First-principles data

With r2SCAN meta-GGA, we obtain for ScAgSn2Se4 [P-1, no. 2] (chemically ordered, P2/m) a computed E_gap of 0.29 eV.
With r2SCAN meta-GGA, we obtain for ScCsSe2 [R-3m, no. 166] a minimum optical phonon frequency ω_min at the Γ point (imaginary modes negative) of 60.54 cm⁻¹.
Calculations on chalcopyrite AgAlTe2 with r2SCAN-L yield a CBM effective mass of 0.14 m₀.
Calculations on NaCl-type SnS with revTPSS yield a computed E_gap of 0.00 eV. As measured, SnS (herzenbergite, Pnma) has a band gap of 1.1 eV (indirect).
With GGA-PBEsol, we obtain for V2MoO8 [C2, no. 5] a ΔHf of -2.18 eV atom⁻¹.
With HSE06 hybrid DFT, we obtain for Ca2ScAgS4 [P2/m, no. 10] (uniaxial strain ∥ [100]: +1.2%) (remark: doubtful) a CBM effective mass of 0.56 m₀.
Calculations on KTlCdZrS4 [I222] with PET-OMat-S+D3(BJ) (machine-learned potential) yield a bulk modulus K of 29 GPa.
With r2SCAN+rVV10, we obtain for Sr2Li2STeF2 [P4mm, no. 99] a ΔHf of -2.70 eV atom⁻¹.
With r2SCAN meta-GGA, we obtain for L12 VRh3 (-0.8% isotropic strain within the (001) plane) a theoretical density of 11.17 g/cm^3, a ⟨dNN⟩ of 2.651 Å, a smallest first-neighbour distance of vanadium of 2.651 Å, a longest V bond length in the first coordination shell of 2.671 Å and an out-of-plane strain normal to (001) of 0.717 %.
With HISS, we obtain for HfAu4Hg [C2/m, no. 12] a volume of 18.7 Å^3/atom.
Calculations on ScRhCoSi2 [F222, no. 22] with BEEF-vdW yield a density of states within about 0.4 eV of the Fermi energy of 0.521 states/eV per atom.
Calculations on Pt6ZnSb [P4/mmm] with GGA-PBEsol yield a density of states within about 0.2 eV of the Fermi energy of 0.528 states/eV per atom.